| Crystal | Symmetry | Case | Method | Remark | Result |
|---|---|---|---|---|---|
| CsGaRe2O6 | P4/mmm | -3% biaxial strain in the (001) plane | DFT-PBEsol | - | DOS within ~0.2 eV of E_F 0.542 states/eV per atom; spin polarization near the Fermi level -32.46 %; max. atomic spin moment m_s 0.247 μB; mean in-plane stress σ_∥ (positive = tensile) -13.74 GPa |
| Zr2Nb3C2N3 | R3m | +1% isotropic strain within the (11-20) plane | DFT-r2SCAN | - | DOS within ~0.2 eV of E_F 0.337 states/eV per atom; total energy per atom referenced to zero strain 3.867 meV atom⁻¹; mean in-plane stress σ_∥ (positive = tensile) 5.491 GPa |
| TaNb3As2P2 | Pmm2 | +2.4% uniaxial strain parallel to [001] | optB88-vdW | - | DOS within ~0.2 eV of E_F 0.182 states/eV per atom |
| LiCdAuSn | F-43m | fixed LiInAuSn cell | optB88-vdW | - | DOS within ~0.2 eV of E_F 0.290 states/eV per atom |
| WVSe4 | P-6m2 | - | optB86b-vdW | - | DOS within ~0.2 eV of E_F 0.293 states/eV per atom; spin polarization near the Fermi level -28.36 %; max. atomic spin moment m_s 0.807 μB |
| copper thiophosphate (Cu3PS4) | Pm | +0.8% isotropic strain within the (001) plane | rVV10 | - | DOS within ~0.2 eV of E_F 0.412 states/eV per atom |
| antiperovskite AlCo3C | - | - | DFT-PBE | doubtful | DOS within ~0.2 eV of E_F 0.522 states/eV per atom |
| CrNbS2Se2 | P3m1 | - | rev-vdW-DF2 | - | DOS within ~0.2 eV of E_F 0.537 states/eV per atom |